With r2SCAN meta-GGA, we obtain for Zr5Co4Ni [P4/mmm] a formation energy of -0.31 eV per atom.

Calculations on BaAg2SnS4 [I222] with r2SCAN+rVV10 yield a formation energy of -0.94 eV per atom.

With r2SCAN+rVV10, we obtain for post-perovskite MgSiO3 a formation energy of -2.90 eV per atom. Experiment gives MgSiO3 (α1) a formation enthalpy of -1548.9 kJ/mol (298 K).

Calculations on sarcopside Fe3(PO4)2 with HSE06 hybrid DFT yield a formation energy of -2.12 eV per atom.

With optB86b-vdW, we obtain for LiCaP [Pnma] a formation energy of -1.12 eV per atom.

Calculations on Sr23ZnNi24O72 [Cm] (no spin) with r2SCAN+U yield a formation energy of -1.82 eV per atom.

With HSE06 hybrid DFT, we obtain for Sr2Ac2O5 [Cmce] a formation energy of -3.02 eV per atom.

With r2SCAN meta-GGA, we obtain for IrGe4 [P3121] a formation energy of -0.12 eV per atom.

Calculations on Ag2MgSiTe4 [I-4] with r2SCANh yield a formation energy of -0.39 eV per atom.

Calculations on Sc3AsTe3 [P21/m] with r2SCAN meta-GGA yield a formation energy of -1.43 eV per atom.

With HSEsol, we obtain for InS [I4/mmm] a formation energy of -0.59 eV per atom. Experimentally, InS (Pnnm) has a formation enthalpy of -138.1 kJ/mol (298.15 K).

With r2SCAN+rVV10, we obtain for K2NiF4-type Ba2ZrO4 a formation energy of -3.45 eV per atom.